According to r²SCAN, Sc2Ru3Sn (Cmmm) has an elastic stiffness C44 of 82.4 GPa, an elastic stiffness C55 of 68.7 GPa and an elastic stiffness C66 of 92.6 GPa.

At the r²SCAN+rVV10 level, monoclinic La4BiAs2P (#10) shows an elastic stiffness C44 of 55.1 GPa, an elastic stiffness C55 of 54.9 GPa, an elastic stiffness C66 of 41.2 GPa, an elastic stiffness C15 of -18.0 GPa, an elastic stiffness C25 of 17.9 GPa and an elastic stiffness C35 of 0.4 GPa.

At the r²SCAN level, La2IrAu (P21/m) shows an elastic stiffness C44 of 26.5 GPa, an elastic stiffness C55 of 14.4 GPa, an elastic stiffness C66 of 24.5 GPa, an elastic stiffness C15 of 4.7 GPa, an elastic stiffness C25 of -0.3 GPa and an elastic stiffness C35 of -8.4 GPa.

According to r²SCAN+rVV10, C16H28N2O4 (P-1) has an elastic stiffness C11 of 15.1 GPa, an elastic stiffness C12 of 10.3 GPa, an elastic stiffness C13 of 10.0 GPa, an elastic stiffness C22 of 27.6 GPa, an elastic stiffness C23 of 6.6 GPa and an elastic stiffness C33 of 16.9 GPa.

According to r²SCAN, monoclinic Cr4Mn (#12) has an elastic stiffness C44 of 80.7 GPa, an elastic stiffness C55 of 25.8 GPa, an elastic stiffness C66 of 81.8 GPa, an elastic stiffness C15 of -24.5 GPa, an elastic stiffness C25 of 37.8 GPa and an elastic stiffness C35 of -17.3 GPa.

According to r²SCAN, monoclinic CdSeO4·H2O (#14) has an elastic stiffness C46 of -1.6 GPa.

At the r²SCAN+U level, triclinic NiCr2Ti3(PO4)6 (#1) shows an elastic stiffness C24 of -7.0 GPa, an elastic stiffness C25 of 1.2 GPa, an elastic stiffness C26 of 15.0 GPa, an elastic stiffness C34 of -6.6 GPa, an elastic stiffness C35 of 17.0 GPa and an elastic stiffness C36 of 2.0 GPa.

According to r²SCAN, orthorhombic LiO2 (lithium superoxide) (#61) has an elastic stiffness C44 of 10.5 GPa, an elastic stiffness C55 of 11.0 GPa and an elastic stiffness C66 of 47.4 GPa.

According to r²SCAN, Sr3Ag2Sc2O5S2 (I4/mmm) has an elastic stiffness C11 of 177 GPa, an elastic stiffness C12 of 90.6 GPa, an elastic stiffness C13 of 57.4 GPa, an elastic stiffness C33 of 112 GPa, an elastic stiffness C44 of 45.3 GPa and an elastic stiffness C66 of 71.8 GPa.

At the r²SCAN level, orthorhombic MnNi6Ga5 (#65) shows an elastic stiffness C44 of 103 GPa, an elastic stiffness C55 of 105 GPa and an elastic stiffness C66 of 12.4 GPa.

According to r²SCAN, orthorhombic Mn3Co2RuAs3 (#38) has an elastic stiffness C11 of 225 GPa, an elastic stiffness C12 of 107 GPa, an elastic stiffness C13 of 111 GPa, an elastic stiffness C22 of 175 GPa, an elastic stiffness C23 of 77.2 GPa and an elastic stiffness C33 of 224 GPa.

At the r²SCAN+U level, scheelite ErCrO4 shows an elastic stiffness C11 of 279 GPa, an elastic stiffness C12 of 146 GPa, an elastic stiffness C13 of 106 GPa, an elastic stiffness C33 of 236 GPa, an elastic stiffness C44 of 63.0 GPa and an elastic stiffness C66 of 73.6 GPa.

At the r²SCAN+rVV10 level, Sn5SbTe4 (I4/m) shows an elastic stiffness C11 of 100 GPa, an elastic stiffness C12 of 22.4 GPa, an elastic stiffness C13 of 16.8 GPa, an elastic stiffness C33 of 122 GPa, an elastic stiffness C44 of 14.2 GPa and an elastic stiffness C66 of 29.5 GPa.

According to r²SCAN, Li3Ga(BO3)2 (P-1) has an elastic stiffness C11 of 197 GPa, an elastic stiffness C12 of 53.1 GPa, an elastic stiffness C13 of 66.0 GPa, an elastic stiffness C22 of 84.9 GPa, an elastic stiffness C23 of 63.9 GPa and an elastic stiffness C33 of 150 GPa.

According to r²SCAN, orthorhombic TlAlSiO4 (#62) has an elastic stiffness C44 of 37.3 GPa, an elastic stiffness C55 of 32.7 GPa and an elastic stiffness C66 of 17.4 GPa.

At the r²SCAN level, monoclinic Zr4NS5 (#12) shows an elastic stiffness C46 of -9.3 GPa.

At the r²SCAN level, hexagonal Ti4SbAsN2 (#187) shows an elastic stiffness C11 of 248 GPa, an elastic stiffness C12 of 154 GPa, an elastic stiffness C13 of 116 GPa, an elastic stiffness C33 of 277 GPa and an elastic stiffness C44 of 117 GPa.

According to r²SCAN+rVV10, triclinic PtB2S4O16 (#2) has an elastic stiffness C24 of -33.8 GPa, an elastic stiffness C25 of 12.4 GPa, an elastic stiffness C26 of -15.3 GPa, an elastic stiffness C34 of -7.5 GPa, an elastic stiffness C35 of 13.9 GPa and an elastic stiffness C36 of -10.5 GPa.

According to r²SCAN, rhombohedral RhIr2Pd (#166) has an elastic stiffness C11 of 542 GPa, an elastic stiffness C12 of 211 GPa, an elastic stiffness C13 of 167 GPa, an elastic stiffness C33 of 541 GPa, an elastic stiffness C44 of 131 GPa and an elastic stiffness C14 of 32.6 GPa.

At the r²SCAN level, monoclinic Y4CuSe2S (#10) shows an elastic stiffness C46 of 18.7 GPa.

At the r²SCAN level, cubic NaCaIrH6 (#216) shows an elastic stiffness C11 of 89.2 GPa, an elastic stiffness C12 of 26.1 GPa and an elastic stiffness C44 of 33.0 GPa.

At the r²SCAN level, La3Pt2Ge3 (Cmcm) shows an elastic stiffness C11 of 162 GPa, an elastic stiffness C12 of 60.6 GPa, an elastic stiffness C13 of 63.8 GPa, an elastic stiffness C22 of 129 GPa, an elastic stiffness C23 of 47.8 GPa and an elastic stiffness C33 of 125 GPa.

According to r²SCAN+U, triclinic GaV2O5 (#2) has an elastic stiffness C24 of 16.2 GPa, an elastic stiffness C25 of -2.7 GPa, an elastic stiffness C26 of 0.8 GPa, an elastic stiffness C34 of -9.5 GPa, an elastic stiffness C35 of -0.4 GPa and an elastic stiffness C36 of -0.4 GPa.

According to r²SCAN+U, VOF2 (P1) has an elastic stiffness C11 of 80.2 GPa, an elastic stiffness C12 of -33.4 GPa, an elastic stiffness C13 of 23.0 GPa, an elastic stiffness C22 of 82.1 GPa, an elastic stiffness C23 of 28.3 GPa and an elastic stiffness C33 of 131 GPa.